Within DFT (r2SCAN), Ca4Ag2Ge in R-3m is found to have an interband ε2 at 3 eV of 4.9 and an interband ε2 at 5 eV of 4.8.
Within DFT (r2SCAN), LaNbIr2Al in I-4m2 is found to have an interband ε2 at 3 eV of 18 and an interband ε2 at 5 eV of 12.
Within DFT (r2SCAN), ScRh2Ge in Cmcm is found to have an interband ε2 at 3 eV of 12 and an interband ε2 at 5 eV of 11.
MgPtAuIn in F-43m was studied in DFT (r2SCAN), where its interband ε2 at 0.5 eV equals 48, its interband ε2 at 0.75 eV equals 24, its interband ε2 at 1 eV equals 25, its interband ε2 at 1.25 eV equals 13, its interband ε2 at 1.5 eV equals 10 and its interband ε2 at 2 eV equals 18.
Within DFT (r2SCAN), MnCo2GaN in P4/mmm is found to have an interband ε2 at 0.5 eV of 45, an interband ε2 at 0.75 eV of 34, an interband ε2 at 1 eV of 24, an interband ε2 at 1.25 eV of 21, an interband ε2 at 1.5 eV of 16 and an interband ε2 at 2 eV of 17.
Ti4SnSbN2 in P-6m2 was studied in DFT (r2SCAN), where its interband ε2 at 3 eV equals 12 and its interband ε2 at 5 eV equals 8.9.
Within DFT (r2SCAN), ScPd3Ga2 in P63/mmc is found to have an interband ε2 at 0.5 eV of 90, an interband ε2 at 0.75 eV of 53, an interband ε2 at 1 eV of 30, an interband ε2 at 1.25 eV of 18, an interband ε2 at 1.5 eV of 13 and an interband ε2 at 2 eV of 7.4.
Within DFT (r2SCAN), Sr5Rh3 in P6_3/mcm is found to have an interband ε2 at 3 eV of 11 and an interband ε2 at 5 eV of 3.0.
YbAg2 in I4/mmm was studied in DFT (r2SCAN), where its interband ε2 at 0.5 eV equals 65, its interband ε2 at 0.75 eV equals 35, its interband ε2 at 1 eV equals 24, its interband ε2 at 1.25 eV equals 23, its interband ε2 at 1.5 eV equals 27 and its interband ε2 at 2 eV equals 9.0.
BaTe3 (barium tritelluride) in Pmm2 was studied in r2SCAN+rVV10, where its interband ε2 at 3 eV equals 11 and its interband ε2 at 5 eV equals 7.6.
Within DFT (r2SCAN), Sc2Rh4Ir2B in I4/mmm is found to have an interband ε2 at 0.5 eV of 54, an interband ε2 at 0.75 eV of 55, an interband ε2 at 1 eV of 43, an interband ε2 at 1.25 eV of 26, an interband ε2 at 1.5 eV of 21 and an interband ε2 at 2 eV of 14.
sudovikovite (platinum diselenide) was studied in r2SCAN+rVV10, where its interband ε2 at 3 eV equals 20 and its interband ε2 at 5 eV equals 4.7.